Computed values

Calculations on the (001) surface of Ge4SeS3 in Pm (ending in S over Ge, Ge, S and S, from the bulk band edges) with HSE06 yield an electron affinity χ of 4.13 eV.
With HSE06, we obtain for the (101) surface of ScAsS in Pnma (ending in Sc over S, from the bulk band edges) an electron affinity χ of 3.87 eV.
With HSE06, we obtain for the (011) surface of YAgSe2 in P212121 (ending in Ag over Se, from the bulk band edges) an electron affinity χ of 3.71 eV.
With HSE06, we obtain for HfSr6O8(210) surface in Fm-3m, #225 (outermost layer O, subsurface Sr2HfO2, from the bulk band edges) an electron affinity χ of 0.43 eV.
With HSE06, we obtain for CrBa2O5(001) surface in C2/m, #12 (outermost layer O, subsurface CrO, from the bulk band edges) an electron affinity χ of 3.75 eV.
Calculations on Ca2Ba3Si2N6(001) surface in C2/c, #15 (outermost layer Ba, subsurface N, from the bulk band edges) with HSE06 yield an electron affinity χ of -0.28 eV.
Calculations on W2TiAlO8(100) surface in P-1, #2 (outermost layer 3 O, subsurface O, from the bulk band edges) with r2SCAN+U yield an electron affinity χ of 4.05 eV.
Calculations on AlBi3O6(130) surface in Cmc2_1, #36 (outermost layer O, subsurface Bi, from the bulk band edges) with HSE06 yield an electron affinity χ of 2.28 eV.